Simulation summary

K2PdS3 (C2/m) by r2SCAN (remark: doubtful) => conduction-band effective mass 2.31 m_0
Hg₄AsP₇ (#1) by HSE06 => conduction-band effective mass 0.28 m_0
FrScSe2 (P63/mmc) by r2SCAN => conduction-band effective mass 0.58 m_0
FrCs₃At₄ (#229) by HSE06 => conduction-band effective mass 0.24 m_0